First-principles data

Crystal; Case; Method; Remark; Result
gas-phase reaction Si(OCH3)4 + HBr → SiBr(OCH3)3 + CH3OH; -; transition-state theory with Eckart tunneling on PBE0-D3(BJ)//ωB97X-D3(BJ); the same calculation in ωB97M-V missed its lab check on rates; "log10 of the rate constant in cm³ molecule⁻¹ s⁻¹ (100 °C, high-pressure limit) -23.5; log10 of the rate constant in cm³ molecule⁻¹ s⁻¹ (200 °C, high-pressure limit) -21.4; log10 of the rate constant in cm³ molecule⁻¹ s⁻¹ (300 °C, high-pressure limit) -20.0; log10 of the rate constant in cm³ molecule⁻¹ s⁻¹ (400 °C, high-pressure limit) -19.0"
silyl-transfer reaction MoI4 + SiH2Cl2 → Mo(SiHCl2)I3 + HI in the gas phase; -; transition-state theory with Eckart tunneling on PW6B95-D3(BJ)//ωB97X-D3(BJ) (ωB97X-V for some structures); not checked against measurements; "log10 of the rate constant in cm³ molecule⁻¹ s⁻¹ (100 °C, high-pressure limit) -29.0; log10 of the rate constant in cm³ molecule⁻¹ s⁻¹ (200 °C, high-pressure limit) -25.9; log10 of the rate constant in cm³ molecule⁻¹ s⁻¹ (300 °C, high-pressure limit) -23.9; log10 of the rate constant in cm³ molecule⁻¹ s⁻¹ (400 °C, high-pressure limit) -22.4"
the gas-phase ligand exchange AlH(CH3)2 + Si(CH3)3(N(CH3)2) → Al(N(CH3)2)(CH3)2 + SiH(CH3)3; -; transition-state theory with Eckart tunneling on PW6B95-D3(BJ)//ωB97X-D3(BJ); "not checked against measurements; overstated, as the saddle lies below the reactants"; "log10 of the rate constant in cm³ molecule⁻¹ s⁻¹ (100 °C, high-pressure limit) -14.8; log10 of the rate constant in cm³ molecule⁻¹ s⁻¹ (200 °C, high-pressure limit) -15.2; log10 of the rate constant in cm³ molecule⁻¹ s⁻¹ (300 °C, high-pressure limit) -15.4; log10 of the rate constant in cm³ molecule⁻¹ s⁻¹ (400 °C, high-pressure limit) -15.5"
the gas-phase protolysis WCl2F3 + HF → WClF4 + HCl; -; transition-state theory with Eckart tunneling on ωB97M-V//ωB97X-D3(BJ); "this method missed its lab check on rates; overstated, as the saddle lies below the reactants; strong spin-orbit coupling is left out"; "log10 of the rate constant in cm³ molecule⁻¹ s⁻¹ (100 °C, high-pressure limit) -11.1; log10 of the rate constant in cm³ molecule⁻¹ s⁻¹ (200 °C, high-pressure limit) -11.6; log10 of the rate constant in cm³ molecule⁻¹ s⁻¹ (300 °C, high-pressure limit) -11.9; log10 of the rate constant in cm³ molecule⁻¹ s⁻¹ (400 °C, high-pressure limit) -12.1"
gas-phase reaction SnHCl3 + H2 → SnH2Cl2 + HCl; -; transition-state theory with Eckart tunneling on PW6B95-D3(BJ)//ωB97X-D3(BJ); the same calculation in ωB97M-V missed its lab check on rates; "log10 of the rate constant in cm³ molecule⁻¹ s⁻¹ (100 °C, high-pressure limit) -36.9; log10 of the rate constant in cm³ molecule⁻¹ s⁻¹ (200 °C, high-pressure limit) -31.5; log10 of the rate constant in cm³ molecule⁻¹ s⁻¹ (300 °C, high-pressure limit) -28.0; log10 of the rate constant in cm³ molecule⁻¹ s⁻¹ (400 °C, high-pressure limit) -25.5"
oxidative addition PtCl2(CO)(g) + H2S(g) → PtH(SH)Cl2(CO)(g); -; transition-state theory with Eckart tunneling on CCSD(T)//ωB97X-D3(BJ); "the same calculation in ωB97M-V missed its lab check on rates; overstated, as the saddle lies below the reactants; may be far slower at low pressure; the pair may be trapped as a complex; its basis overbinds saddles with such heavy atoms, so the barrier is probably too low"; "log10 of the rate constant in cm³ molecule⁻¹ s⁻¹ (100 °C, high-pressure limit) -10.4; log10 of the rate constant in cm³ molecule⁻¹ s⁻¹ (200 °C, high-pressure limit) -11.0; log10 of the rate constant in cm³ molecule⁻¹ s⁻¹ (300 °C, high-pressure limit) -11.4; log10 of the rate constant in cm³ molecule⁻¹ s⁻¹ (400 °C, high-pressure limit) -11.6"
the gas-phase protolysis Rh(CH3O)F5 + CH3OH → Rh(CH3O)2F4 + HF; -; transition-state theory with Eckart tunneling on ωB97M-V//ωB97X-D3(BJ); "this method missed its lab check on rates; spin-contaminated; a ground state's spin is unsure; needs a change of spin, so may be far slower; another path, which needs no crossing of spins, may set the rate; overstated, as the saddle lies below the reactants"; "log10 of the rate constant in cm³ molecule⁻¹ s⁻¹ (100 °C, quartet path, high-pressure limit) -9.8; log10 of the rate constant in cm³ molecule⁻¹ s⁻¹ (200 °C, quartet path, high-pressure limit) -10.3; log10 of the rate constant in cm³ molecule⁻¹ s⁻¹ (300 °C, quartet path, high-pressure limit) -10.7; log10 of the rate constant in cm³ molecule⁻¹ s⁻¹ (400 °C, quartet path, high-pressure limit) -11.0"
gas-phase reaction GeClF3 + HF → GeF4 + HCl; -; transition-state theory with Eckart tunneling on PW6B95-D3(BJ)//ωB97X-D3(BJ); the same calculation in ωB97M-V missed its lab check on rates; "log10 of the rate constant in cm³ molecule⁻¹ s⁻¹ (100 °C, high-pressure limit) -26.3; log10 of the rate constant in cm³ molecule⁻¹ s⁻¹ (200 °C, high-pressure limit) -23.5; log10 of the rate constant in cm³ molecule⁻¹ s⁻¹ (300 °C, high-pressure limit) -21.7; log10 of the rate constant in cm³ molecule⁻¹ s⁻¹ (400 °C, high-pressure limit) -20.4"
oxidative addition Mo(CH2CHCHCH2)2(g) + CH3CH2I(g) → Mo(CH2CHCHCH2)2(C2H5)I(g); -; transition-state theory with Eckart tunneling on ωB97M-V//ωB97X-D3(BJ); "this method missed its lab check on rates; needs a change of spin, so may be far slower; may be far slower at low pressure; backside and radical paths weren't searched"; "log10 of the rate constant in cm³ molecule⁻¹ s⁻¹ (100 °C, singlet path, high-pressure limit) -17.8; log10 of the rate constant in cm³ molecule⁻¹ s⁻¹ (200 °C, singlet path, high-pressure limit) -17.5; log10 of the rate constant in cm³ molecule⁻¹ s⁻¹ (300 °C, singlet path, high-pressure limit) -17.3; log10 of the rate constant in cm³ molecule⁻¹ s⁻¹ (400 °C, singlet path, high-pressure limit) -17.1"
gas-phase CH3OH oxidative addition at (acac)Rh(COD) forming (acac)RhH(CH3O)(COD); acac: acetylacetonate, cod: 1,5-cyclooctadiene; transition-state theory with Eckart tunneling on PW6B95-D3(BJ)//ωB97X-D3(BJ); "the same calculation in ωB97M-V missed its lab check on rates; may be far slower at low pressure"; "log10 of the rate constant in cm³ molecule⁻¹ s⁻¹ (100 °C, high-pressure limit) -38.2; log10 of the rate constant in cm³ molecule⁻¹ s⁻¹ (200 °C, high-pressure limit) -33.3; log10 of the rate constant in cm³ molecule⁻¹ s⁻¹ (300 °C, high-pressure limit) -30.1; log10 of the rate constant in cm³ molecule⁻¹ s⁻¹ (400 °C, high-pressure limit) -27.8"
the gas-phase protolysis NiCl2 + HI → NiClI + HCl; -; transition-state theory with Eckart tunneling on ωB97M-V//ωB97X-D3(BJ); "this method missed its lab check on rates; overstated, as the saddle lies below the reactants"; "log10 of the rate constant in cm³ molecule⁻¹ s⁻¹ (100 °C, high-pressure limit) -9.9; log10 of the rate constant in cm³ molecule⁻¹ s⁻¹ (200 °C, high-pressure limit) -10.2; log10 of the rate constant in cm³ molecule⁻¹ s⁻¹ (300 °C, high-pressure limit) -10.4; log10 of the rate constant in cm³ molecule⁻¹ s⁻¹ (400 °C, high-pressure limit) -10.5"
the gas-phase ligand exchange SiF(CH3)3 + Al(CH3)3 → Si(CH3)4 + Al(CH3)2F; -; transition-state theory with Eckart tunneling on PBE0-D3(BJ)//ωB97X-D3(BJ); not checked against measurements; "log10 of the rate constant in cm³ molecule⁻¹ s⁻¹ (100 °C, high-pressure limit) -24.8; log10 of the rate constant in cm³ molecule⁻¹ s⁻¹ (200 °C, high-pressure limit) -22.7; log10 of the rate constant in cm³ molecule⁻¹ s⁻¹ (300 °C, high-pressure limit) -21.4; log10 of the rate constant in cm³ molecule⁻¹ s⁻¹ (400 °C, high-pressure limit) -20.3"
the gas-phase ligand exchange NbBr5 + SiCl4 → NbBr4Cl + SiBrCl3; -; transition-state theory with Eckart tunneling on PBE0-D3(BJ)//ωB97X-D3(BJ); not checked against measurements; "log10 of the rate constant in cm³ molecule⁻¹ s⁻¹ (100 °C, high-pressure limit) -27.9; log10 of the rate constant in cm³ molecule⁻¹ s⁻¹ (200 °C, high-pressure limit) -25.2; log10 of the rate constant in cm³ molecule⁻¹ s⁻¹ (300 °C, high-pressure limit) -23.5; log10 of the rate constant in cm³ molecule⁻¹ s⁻¹ (400 °C, high-pressure limit) -22.2"
gas-phase reaction GeCl(NH2)3 + NH3 → Ge(NH2)4 + HCl; -; transition-state theory with Eckart tunneling on CCSD(T)//ωB97X-D3(BJ); "the same calculation in ωB97M-V missed its lab check on rates; its basis overbinds saddles with such heavy atoms, so the barrier is probably too low"; "log10 of the rate constant in cm³ molecule⁻¹ s⁻¹ (100 °C, high-pressure limit) -18.7; log10 of the rate constant in cm³ molecule⁻¹ s⁻¹ (200 °C, high-pressure limit) -17.5; log10 of the rate constant in cm³ molecule⁻¹ s⁻¹ (300 °C, high-pressure limit) -16.8; log10 of the rate constant in cm³ molecule⁻¹ s⁻¹ (400 °C, high-pressure limit) -16.4"
the gas-phase oxidative addition Rh(Me-amd)(CO)2 + H2O → RhH(Me-amd)(OH)(CO)2; Me-amd: N,N'-dimethylacetamidinate; transition-state theory with Eckart tunneling on r2SCAN-D4//ωB97X-D3(BJ); "the same calculation in ωB97M-V missed its lab check on rates; may be far slower at low pressure"; "log10 of the rate constant in cm³ molecule⁻¹ s⁻¹ (100 °C, high-pressure limit) -33.9; log10 of the rate constant in cm³ molecule⁻¹ s⁻¹ (200 °C, high-pressure limit) -29.6; log10 of the rate constant in cm³ molecule⁻¹ s⁻¹ (300 °C, high-pressure limit) -26.8; log10 of the rate constant in cm³ molecule⁻¹ s⁻¹ (400 °C, high-pressure limit) -24.8"
the gas-phase silylation Ni(CH2CHCH2)Cp + Si2Cl6 → Ni(SiCl3)Cp + SiCl3CH2CHCH2; -; transition-state theory with Eckart tunneling on PW6B95-D3(BJ)//ωB97X-D3(BJ); "not checked against measurements; needs a change of spin, so may be far slower; another path, which needs no crossing of spins, may set the rate; a far lower saddle may exist"; "log10 of the rate constant in cm³ molecule⁻¹ s⁻¹ (100 °C, triplet path, high-pressure limit) -27.0; log10 of the rate constant in cm³ molecule⁻¹ s⁻¹ (200 °C, triplet path, high-pressure limit) -24.5; log10 of the rate constant in cm³ molecule⁻¹ s⁻¹ (300 °C, triplet path, high-pressure limit) -22.8; log10 of the rate constant in cm³ molecule⁻¹ s⁻¹ (400 °C, triplet path, high-pressure limit) -21.6"
vapor-phase conversion of RhH(CO)4 and NH2 into Rh(CO)4 and NH3 by an abstraction mechanism; -; transition-state theory with Eckart tunneling on PBE0-D3(BJ)//ωB97X-D3(BJ); "not checked against measurements; overstated, as the saddle lies below the reactants"; "log10 of the rate constant in cm³ molecule⁻¹ s⁻¹ (100 °C, high-pressure limit) -11.7; log10 of the rate constant in cm³ molecule⁻¹ s⁻¹ (200 °C, high-pressure limit) -11.8; log10 of the rate constant in cm³ molecule⁻¹ s⁻¹ (300 °C, high-pressure limit) -11.9; log10 of the rate constant in cm³ molecule⁻¹ s⁻¹ (400 °C, high-pressure limit) -12.0"
gas-phase reaction Pt(OH)F5 + H2O → Pt(OH)2F4 + HF; -; transition-state theory with Eckart tunneling on PW6B95-D3(BJ)//ωB97X-D3(BJ); "the same calculation in ωB97M-V missed its lab check on rates; strong spin-orbit coupling is left out"; "log10 of the rate constant in cm³ molecule⁻¹ s⁻¹ (100 °C, high-pressure limit) -19.0; log10 of the rate constant in cm³ molecule⁻¹ s⁻¹ (200 °C, high-pressure limit) -17.6; log10 of the rate constant in cm³ molecule⁻¹ s⁻¹ (300 °C, high-pressure limit) -16.6; log10 of the rate constant in cm³ molecule⁻¹ s⁻¹ (400 °C, high-pressure limit) -16.0"
gas-phase reaction SnCl4 + CH3SH → Sn(CH3S)Cl3 + HCl; -; transition-state theory with Eckart tunneling on ωB97M-V//ωB97X-D3(BJ); this method missed its lab check on rates; "log10 of the rate constant in cm³ molecule⁻¹ s⁻¹ (100 °C, high-pressure limit) -22.0; log10 of the rate constant in cm³ molecule⁻¹ s⁻¹ (200 °C, high-pressure limit) -20.3; log10 of the rate constant in cm³ molecule⁻¹ s⁻¹ (300 °C, high-pressure limit) -19.2; log10 of the rate constant in cm³ molecule⁻¹ s⁻¹ (400 °C, high-pressure limit) -18.3"
oxidative addition Ru(C6H6)(g) + CH4(g) → RuH(C6H6)(CH3)(g); -; transition-state theory with Eckart tunneling on r2SCAN-D4//ωB97X-D3(BJ) (ωB97X-V for some structures); "the same calculation in ωB97M-V missed its lab check on rates; spin-contaminated; a lower saddle may exist; needs a change of spin, so may be far slower; a far lower saddle may exist; may be far slower at low pressure; a path in another spin may be far faster"; "log10 of the rate constant in cm³ molecule⁻¹ s⁻¹ (100 °C, singlet path, high-pressure limit) -13.1; log10 of the rate constant in cm³ molecule⁻¹ s⁻¹ (200 °C, singlet path, high-pressure limit) -12.9; log10 of the rate constant in cm³ molecule⁻¹ s⁻¹ (300 °C, singlet path, high-pressure limit) -12.8; log10 of the rate constant in cm³ molecule⁻¹ s⁻¹ (400 °C, singlet path, high-pressure limit) -12.7"
the gas-phase insertion WF6 + GeH2 → W(GeH2F)F5; -; transition-state theory with Eckart tunneling on PW6B95-D3(BJ)//ωB97X-D3(BJ) (ωB97X-V for some structures); "the same calculation in ωB97M-V missed its lab check on rates; may be far slower at low pressure"; "log10 of the rate constant in cm³ molecule⁻¹ s⁻¹ (100 °C, high-pressure limit) -14.7; log10 of the rate constant in cm³ molecule⁻¹ s⁻¹ (200 °C, high-pressure limit) -14.2; log10 of the rate constant in cm³ molecule⁻¹ s⁻¹ (300 °C, high-pressure limit) -13.9; log10 of the rate constant in cm³ molecule⁻¹ s⁻¹ (400 °C, high-pressure limit) -13.7"
the gas-phase protolysis Pt(CH3)2CpF + HF → Pt(CH3)CpF2 + CH4; -; transition-state theory with Eckart tunneling on PW6B95-D3(BJ)//ωB97X-D3(BJ); "the same calculation in ωB97M-V missed its lab check on rates; part of the path wasn't followed, so the barrier may be higher"; "log10 of the rate constant in cm³ molecule⁻¹ s⁻¹ (100 °C, high-pressure limit) -34.9; log10 of the rate constant in cm³ molecule⁻¹ s⁻¹ (200 °C, high-pressure limit) -30.3; log10 of the rate constant in cm³ molecule⁻¹ s⁻¹ (300 °C, high-pressure limit) -27.2; log10 of the rate constant in cm³ molecule⁻¹ s⁻¹ (400 °C, high-pressure limit) -25.0"
gas-phase formation of RhClF5 and BCl2F from RhF6 and BCl3 via ligand exchange; -; transition-state theory with Eckart tunneling on PW6B95-D3(BJ)//ωB97X-D3(BJ); "not checked against measurements; in ωB97M-V at 300 °C it's limited by collisions, so only an upper bound; overstated, as the saddle lies below the reactants; the pair may be trapped as a complex"; "log10 of the rate constant in cm³ molecule⁻¹ s⁻¹ (100 °C, high-pressure limit) -9.6; log10 of the rate constant in cm³ molecule⁻¹ s⁻¹ (200 °C, high-pressure limit) -9.5; log10 of the rate constant in cm³ molecule⁻¹ s⁻¹ (300 °C, high-pressure limit) -9.5; log10 of the rate constant in cm³ molecule⁻¹ s⁻¹ (400 °C, high-pressure limit) -9.5"
silylation Pt(acac)2 + SiH2Cl2 → Pt(SiHCl2)(acac) + acacH in the gas phase; Hacac: acetylacetone (enol), acac: acetylacetonate; transition-state theory with Eckart tunneling on r2SCAN-D4//ωB97X-D3(BJ); not checked against measurements; "log10 of the rate constant in cm³ molecule⁻¹ s⁻¹ (100 °C, high-pressure limit) -26.9; log10 of the rate constant in cm³ molecule⁻¹ s⁻¹ (200 °C, high-pressure limit) -24.2; log10 of the rate constant in cm³ molecule⁻¹ s⁻¹ (300 °C, high-pressure limit) -22.4; log10 of the rate constant in cm³ molecule⁻¹ s⁻¹ (400 °C, high-pressure limit) -21.2"